According to DFT-PBE, Au2Br3Cl3Cs2 (space group Fmm2, #42) (ε_biax = -3.6% in the (100) plane, all other strains zero) has a mean in-plane normal stress in the tension-positive convention of -1.114 GPa.
According to DFT-PBE, ScGa2AlO6 (scandium gallium aluminum oxide) (space group R3, #146) ((0001) plane strained biaxially by +3%) has a mean in-plane normal stress in the tension-positive convention of 11.64 GPa.
At the DFT-PBE level, Hf3NbO8 (hafnium niobium oxide) (space group P-4m2, #115) (ε_biax = +2% in the (001) plane, all other strains zero) shows a mean in-plane normal stress in the tension-positive convention of 10.82 GPa.
At the rev-vdW-DF2 level, MoSeTe (space group P-6m2, #187) (ε_biax = +2% in the (0001) plane, all other strains zero) shows a mean in-plane normal stress in the tension-positive convention of 3.380 GPa.